{"formula": "Li6Mn2ON2S", "sg": "Pc, no. 7", "xc": "PBE0", "net magnetic moment [μB/atom]": 0.0}
{"formula": "MnFeScRhO6", "sg": "P3m1, no. 156", "xc": "r2SCAN+U", "formation energy [eV/atom]": -2.1}
{"formula": "AlSnAsO4", "sg": "Pnnm", "case": "no spin", "xc": "r2SCAN+rVV10", "density [g/cm³]": 5.18, "cohesive energy [eV/atom]": 5.19}
{"formula": "platinum titanium oxide (PtTiO4)", "sg": "Cmmm, no. 65", "xc": "r2SCANh", "volume [Å³/atom]": 11}
{"formula": "NaTi(HF2)F4", "sg": "P-1, no. 2", "xc": "DFT-r2SCAN", "shear modulus [GPa]": 10, "Young's modulus [GPa]": 24}
{"formula": "PtOF2", "sg": "C2/m", "xc": "r2SCAN+rVV10", "formation energy [eV/atom]": -1.1}
{"formula": "chromium carbide (Cr6C)", "sg": "C2/m, no. 12", "xc": "DFT-r2SCAN", "density [g/cm³]": 6.62, "energy above competing phases [meV/atom]": 38, "cohesive energy [eV/atom]": 4.04, "states at Fermi level [per eV per atom]": 0.11}
{"formula": "Sc3Rh3SiS2", "sg": "P-62m, no. 189", "xc": "DFT-r2SCAN", "net magnetic moment [μB/atom]": 0.0}